{"formula": "wet-chemical oxidation of the Si-C bond in a SiOCH low-k dielectric (Si(OH)F2-CH3 cluster) by aqueous H2O2", "case": "3 additional explicit water molecules, 1 M etchant, stepwise oxidation", "xc": "ωB97M-V/SMD//B3LYP-D4", "remark": "this method missed its lab check", "ΔE_elec of the reactant complex vs. separated reactants [kJ/mol]": -31.3, "electronic energy of the first saddle point (Si–O bond making with H transfer) relative to the separated-reactant asymptote [kJ/mol]": 0.7, "electronic energy change on forming the intermediate adduct from the isolated reactants [kJ/mol]": 0.2, "E_elec(PC) rel. to isolated reactants [kJ/mol]": -369.9}
{"formula": "Ge(GeH3)(SiH3)2-H + H2O2 reaction (aqueous Ge-H oxidation, cluster model of SiGe)", "case": "one-step oxidation pathway at c_etchant = 1 M, model with 3 additional explicit H₂O", "xc": "ωB97M-V/SMD//B3LYP-D4", "remark": "this method missed its lab check", "ΔE_elec of the reactant complex vs. separated reactants [kJ/mol]": -23.9, "E_elec(PC) rel. to isolated reactants [kJ/mol]": -386.1}
{"formula": "the aqueous cleavage of the Si-O bond of Si(OH)2F-OSi(OH)3 (a cluster model of SiO2) by acid hydrolysis with H3O⁺", "case": "1 further explicit water, etchant at 1 mol/L, associative path", "xc": "ωB97M-V/SMD//B3LYP-D4", "remark": "this method missed its lab check; with so few waters the separated reactants lie too high, so the etchant seems too reactive", "ΔE_elec of the reactant complex vs. separated reactants [kJ/mol]": -39.9, "electronic energy of the first saddle point (Si–O bond formation) measured from the separated reactants [kJ/mol]": -12.2, "ΔE_el (separated reactants → INT1 adduct) [kJ/mol]": -14.0, "electronic energy ΔE of the second TS (transfer of H) measured from the separated reactants [kJ/mol]": 24.3, "ΔE_elec of INT2 (adduct) vs. separated reactants [kJ/mol]": 18.9, "third-step (H transfer) transition-state electronic energy relative to the reactants at infinite separation [kJ/mol]": 22.2}
{"formula": "the aqueous cleavage of the Al-N bond of Al(OH)2(H2O)-NH2 (a cluster model of AlN) by HCl", "case": "3 further explicit waters, etchant at 1 mol/L, its parts already together, a path on which the metal first binds the new group", "xc": "ωB97M-V/SMD//B3LYP-D4", "remark": "this method missed its lab check; includes the metal's uptake of water; the metal may hold too few waters", "ΔE_elec of the reactant complex vs. separated reactants [kJ/mol]": -90.3, "electronic energy of the first saddle point (Al–Cl bond making with H transfer) relative to the separated-reactant asymptote [kJ/mol]": -53.6, "electronic energy ΔE of the intact-bond intermediate with a new non-aqua ligand on the metal, measured from the isolated reactants [kJ/mol]": -80.9, "TS2 electronic energy (Al-N bond breaks, vs. free reactants) [kJ/mol]": -33.2, "E_elec(PC) rel. to isolated reactants [kJ/mol]": -91.5}
{"formula": "aqueous cleavage of the B-O bond of B(OH)F-OSi(OH)3 (a cluster model of borosilicate glass) by HF with H3PO4", "case": "1 M pre-complexed etchant, +3 explicit H2O, associative route", "xc": "ωB97M-V/SMD//B3LYP-D4", "remark": "this method missed its lab check", "ΔE_elec of the reactant complex vs. separated reactants [kJ/mol]": -49.2, "electronic energy of the first saddle point (B–F bond making with H transfer) relative to the separated-reactant asymptote [kJ/mol]": -36.2, "ΔE_el (separated reactants → INT1 adduct) [kJ/mol]": -83.9, "electronic energy of the second transition state (2 hydrogen transfers) with respect to the isolated reactants [kJ/mol]": -56.1, "ΔE_elec of INT2 (adduct) vs. separated reactants [kJ/mol]": -92.5, "E_elec(PC) rel. to isolated reactants [kJ/mol]": -86.1}
{"formula": "Ge–Si bond cleavage in GeH2(OH)-SiH3 (a cluster model of SiGe) by NH2O⁻ in aqueous solution", "case": "associative pathway, 3 additional explicit waters, etchant concentration 1 mol/L", "xc": "ωB97M-V/SMD//B3LYP-D4", "remark": "this method missed its lab check", "ΔE_elec of the reactant complex vs. separated reactants [kJ/mol]": -49.7, "electronic energy of the first saddle point (Ge–O bond making with H transfer) relative to the separated-reactant asymptote [kJ/mol]": -28.9, "ΔE_el (separated reactants → INT1 adduct) [kJ/mol]": -51.0, "TS2 electronic energy (Ge-Si bond breaks, vs. free reactants) [kJ/mol]": 23.0, "electronic energy of the post-cleavage intermediate Int2 (new ligand on the central atom) relative to the separated-reactant asymptote [kJ/mol]": 13.3, "third-step (H transfer) transition-state electronic energy relative to the reactants at infinite separation [kJ/mol]": 36.8}
{"formula": "aqueous Ge–Ge bond scission in the Ge model cluster GeH2(GeH3)–GeH3 by HF", "case": "adduct-free direct pathway, 1 M etchant, 6 added explicit waters", "xc": "ωB97M-V/SMD//B3LYP-D4", "remark": "this method missed its lab check", "ΔE_elec of the reactant complex vs. separated reactants [kJ/mol]": -35.0, "electronic energy of the transition state relative to the separated reactants (Ge-F forms, Ge-Ge breaks and H transfer) [kJ/mol]": 110.4, "E_elec(PC) rel. to isolated reactants [kJ/mol]": -15.8}
{"formula": "the aqueous oxidation of the Si-H bond of SiH(OH)2-H by peracetic acid", "case": "3 further explicit waters, etchant at 1 mol/L, multistep oxidation", "xc": "ωB97M-V/SMD//B3LYP-D4", "remark": "this method missed its lab check", "ΔE_elec of the reactant complex vs. separated reactants [kJ/mol]": -42.9, "relative electronic energy of TS1 (Si–O formation and 3 H transfers, separated reactants taken as zero) [kJ/mol]": 24.8, "ΔE_el (separated reactants → INT1 adduct) [kJ/mol]": -19.3, "electronic energy of the second transition state (2 hydrogen transfers) with respect to the isolated reactants [kJ/mol]": 3.4, "ΔE_elec of INT2 (adduct) vs. separated reactants [kJ/mol]": -3.2, "electronic energy of the third transition state relative to the separated reactants (H-O forms, Si-H breaks and O-O breaks) [kJ/mol]": 40.4}
{"formula": "Al–As bond cleavage in AlCl2(H2O)-AsH2 (a cluster model of AlAs) by OH⁻ in aqueous solution", "case": "reactants plus 3 explicit H2O, etchant conc. 1 M, hydrolysis route", "xc": "ωB97M-V/SMD//B3LYP-D4", "remark": "this method missed its lab check; includes the metal's uptake of water; the metal may hold too few waters", "ΔE_elec of the reactant complex vs. separated reactants [kJ/mol]": -148.5, "electronic energy of the first transition state relative to the separated reactants (Al-As breaks) [kJ/mol]": -107.7, "electronic energy of the intermediate relative to the separated reactants (with the bond broken and no new group other than water on the metal) [kJ/mol]": -128.8, "electronic energy ΔE of the second TS (transfer of H) measured from the separated reactants [kJ/mol]": -124.3, "E_elec(PC) rel. to isolated reactants [kJ/mol]": -209.0}
{"formula": "aqueous cleavage of the Si-H bond of Si(CH3)3-H (a cluster model of hydrogen-rich SiC or SiCO) by F⁻", "case": "associative pathway, 3 additional explicit waters, etchant concentration 1 mol/L", "xc": "ωB97M-V/SMD//B3LYP-D4", "remark": "this method missed its lab check", "ΔE_elec of the reactant complex vs. separated reactants [kJ/mol]": -24.1, "electronic energy of the first saddle point (Si–F bond formation) measured from the separated reactants [kJ/mol]": 37.8, "ΔE_el (separated reactants → INT1 adduct) [kJ/mol]": 33.5, "TS2 electronic energy (Si-H bond breaks, vs. free reactants) [kJ/mol]": 52.9, "electronic energy of the post-cleavage intermediate Int2 (new ligand on the central atom) relative to the separated-reactant asymptote [kJ/mol]": 33.5, "third-step (H transfer) transition-state electronic energy relative to the reactants at infinite separation [kJ/mol]": 50.8}
{"formula": "aqueous cleavage of the Si-N bond of SiCl(OH)2-NHSiH3 (a cluster model of nitride with leftover Cl) by H3PO4 with H3O⁺", "case": "1 M pre-complexed etchant, +3 explicit H2O, associative route", "xc": "ωB97M-V/SMD//B3LYP-D4", "remark": "this method missed its lab check", "ΔE_elec of the reactant complex vs. separated reactants [kJ/mol]": -52.2, "electronic energy of the first saddle point (Si–O bond formation) measured from the separated reactants [kJ/mol]": -50.7, "electronic energy change on forming the intermediate adduct from the isolated reactants [kJ/mol]": -82.6, "TS2 electronic energy (Si-N bond breaks, vs. free reactants) [kJ/mol]": -53.1, "E_elec(PC) rel. to isolated reactants [kJ/mol]": -115.7}
{"formula": "OH⁻ attack on Si(SiH3)3-H (a cluster representing silicon) with Si–H cleavage in water", "case": "etchant 1 mol dm⁻³, 1 additional explicit solvent water, associative mechanism", "xc": "ωB97M-V/SMD//B3LYP-D4", "remark": "this method missed its lab check; with so few waters the separated reactants lie too high, so the etchant seems too reactive", "ΔE_elec of the reactant complex vs. separated reactants [kJ/mol]": -14.2, "electronic energy of the first saddle point (Si–O bond formation) measured from the separated reactants [kJ/mol]": -20.7, "electronic energy change on forming the intermediate adduct from the isolated reactants [kJ/mol]": -42.5, "E_el(TS2, Si–H breaking and H transfer) − E_el(separated reactants) [kJ/mol]": 7.1, "E_elec(PC) rel. to isolated reactants [kJ/mol]": -82.4}